{"compound": "rock-salt GaN", "space_group": "Fm-3m, cubic", "method": "PBEsol", "static dielectric constant": 56.5, "experimental value": "GaN (P63mc): static permittivity 9 (300 K)"}
{"compound": "GeSiO4", "space_group": "P21212, orthorhombic", "method": "PBEsol", "static dielectric constant": 12.5}